{"compound": "amorphous SiO2 surface with an OH density of 4.1 nm⁻²", "system": "RuO4 adsorbed on a full inhibitor layer of butyltrihydroxysilane (bound by Si(nBu)(OH)3 + H* → SiC4H11O2* + H2O; 2.8 per nm²), less one molecule per cell,, 1.45 nm² of surface per supercell", "method": "optB88-vdW//r²SCAN+rVV10", "remark": "not checked against measurements; one patch of a glass that a learned potential made; the slab has a lower form", "molecular adsorption energy (negative if bound) [eV]": -0.74}
{"compound": "(0001) surface of β-Si3N4 with 6.0 OH and 6.0 NH groups per square nanometre", "system": "MoO2Cl2 adsorbed on a full inhibitor layer of bis(dimethylamino)dimethylsilane (bound by SiMe2(NMe2)2 + H* → SiC4H12N* + C2H7N; 2.0 per nm²), 1.50 nm² of surface per supercell", "method": "r²SCAN+rVV10", "remark": "not checked against measurements; the slab has a lower form", "molecular adsorption energy (negative if bound) [eV]": -0.66}